First-principles data

1. Co2Pt2PdNi (P4mm), +0.75% biaxial strain in the (001) plane: EAM (force field) energy relative to the unstrained cell 0.656 meV/atom, mean in-plane stress, positive in tension 1.085 GPa
2. hexagonal Hf$_2$ScN (P6$_3$/mmc, No. 194), under biaxial strain of +3% in the (10$\bar{1}$0) plane: r²SCAN (remark: doubtful) energy relative to the unstrained cell 24.95 meV/atom